Computed values

## SrNiGe2 (R-3m), (11-20) surface, 6.0 Å film
DFT-HSE06 results
computed band gap: 0.0 eV

## SnTe3 (P4/nmm)
r2SCAN+SOC results
computed band gap: 0.0 eV

## Sr-Mg-La compound Sr3Mg4La (P4/mmm), substitutional calcium impurity at the strontium site (8-fold site), 1 in 12
DFT-PBEsol results
DOS within ~0.4 eV of E_F: 0.930 states/eV per atom

## Fe2Rh8Zn2Sn3Pb (I4/mmm)
MACE-MPA-0 (machine-learned potential) results
ΔH_f: -0.3 eV atom⁻¹

## RbSrCl2Br (P4/mbm), (100) facet, 3.8 Å film
DFT-r2SCAN results
ionisation energy: 6.4 eV

## InAuAs2 (indium gold arsenide) (C2/m), (010) facet, 3.7 Å film
DFT-PBEsol results
specific surface energy: 0.5 J m-2

## Y-Ni-Zn-Sn compound YNi4ZnSn2 (R-3m)
SevenNet-0 (machine-learned potential) results
bulk modulus B: 93 GPa

## SrMgPt2Sn (I-4m2)
DFT-r2SCAN results
unit cell dimension a: 4.361 Å
unit-cell edge length c: 11.68 Å

## MgFeO2 (magnesium iron oxide) (P4/mmm)
PBEsol+SOC results
magnetic moment: 1.0 μB/atom

## Ag6SiSO8 (I41/amd), substitutional sodium impurity at the silver site (5-fold site), 1 in 12
AM05 results
remark: doubtful: it includes the strain energy of another functional's geometry
energy of substitution: -2.7 eV

## Cr2B (I4/mcm), (101) surface, 11.4 Å film
DFT-HSE06 results
DOS within ~0.2 eV of E_F: 0.490 states/eV per atom

## Ta-Mo compound TaMo (P4/nmm)
vdW-DF3-opt1 results
computed band gap: 0.0 eV

## InGaSSe2 (R3m), sheet, 1 layer
vdW-DF2 results
ΔH_f: -0.5 eV atom⁻¹

## Li3MoO3F3 (R3), neutral oxygen vacancy defect, 40-atom cell
DFT-HSE06 results
computed largest gap near E_F: 3.677 eV
computed ε(lowest unoccupied) − ε(highest occupied): 1.752 eV

## Ir-Rh-Ni-Al compound IrRh2NiAl4 (R-3m), (10-10) facet, 4.8 Å film
DFT-PBEsol results
specific surface energy: 2.3 J m-2

## Ir4Sb3AsTe4 (P1)
DFT (LDA) results
remark: doubtful: it includes the strain energy of another functional's geometry
ΔH_f: -0.3 eV atom⁻¹